DFT results

## alpha-PTa3(120) surface
r²SCAN results
specific surface energy: 2.61 J m⁻²

## Cd2MgSe3(010) surface (Imm2, No. 44)
r²SCAN results
specific surface energy: 0.38 J m⁻²

## Br2Se2U(001) surface (P-1, No. 2)
r2SCAN+rVV10 results
specific surface energy: 0.11 J m⁻²

## Ba2PdGa7 (P-4m2), (201) surface
r²SCAN results
specific surface energy: 0.81 J m⁻²

## CaPbTe2(114) surface (P4/mmm, No. 123)
r²SCAN results
specific surface energy: 0.38 J m⁻²

## BPt3Zn(010) surface (Cmcm, No. 63)
r²SCAN results
specific surface energy: 1.41 J m⁻²

## K2O4Zn3(010) surface (C2/c, No. 15)
r²SCAN results
specific surface energy: 0.56 J m⁻²

## BFeMn(110) surface (C2/m, No. 12)
r²SCAN results
specific surface energy: 2.38 J m⁻²